First-principles data

We ran HSE06 ΔSCF on r²SCAN+rVV10 geometries on a C atom (in C6H20AlN3; bonded to 3 H and N; C-N 1.48 Å; one of 5 alike) of reacted Al(NMe2)3 (turned into C6H20AlN3 (with H2 from the slab, on O)) on α-quartz SiO2(0001) with 9.7 geminal silanols per nm² (coverage 0.70 per nm²) (remark: its lab check passed, but had no case like this; other products may be lower) and found that its core-level C 1s binding energy (from the vacuum level of the adsorbate-free surface, calibrated to one measured line) is 292.32 eV.